Computed values

Formula & Symmetry & Case & Functional & Remark & Result \\
\hline
Hf5Cu3 & P4/mmm & neutral Cu-on-Hf antisite (8-fold site), 32-atom cell, Hf-rich & r2SCAN+SOC & doubtful: it includes the strain energy of another functional's geometry & ΔE$_f$ 0.97 eV \\
triclinic Nb$_4$Ru$_5$Ir & P$\bar{1}$ & neutral Ir$_{Nb}$ (12-fold site), 30-atom cell & r²SCAN & - & density of states N(E) averaged over approximately E$_F$ ± 0.4 eV 0.647 states/eV per atom \\
InSb3Te6 & Pm & - & r2SCAN+D4 & doubtful: the gap is so narrow that the bands may be crossed or inverted & computed band gap 0.03 eV \\
cubic Cs$_2$InCrI$_6$ & Fm$\bar{3}$m & (110) facet, 12.5 Å film & r²SCAN & not the ground state & VBM depth below vacuum 5.55 eV \\
tetragonal LaYAuZn & P4mm & neutral V$_{Y}$, 32-atom cell & r²SCAN & - & average outward movement of the atoms coordinating the defect site 0.000 Å; largest displacement of a host atom 2.690 Å \\
Be2Ge2PAs3 & C2 & - & PBE0 & - & cell volume per atom 19.0 Å^3/atom \\
hexagonal NaGeSb & P6$_3$mc & - & HSE06 & - & computed largest energy gap near the Fermi level 0.366 eV; computed highest occupied to lowest unoccupied eigenvalue gap 0.366 eV \\
monoclinic NbCr$_2$Se$_6$ & C2/m & neutral V$_{Cr}$, 27-atom cell & HSE06 & - & net spin magnetisation per cell 13.52 μ_B; largest local spin magnetic moment μ$_{spin}$ 3.094 μ_B \\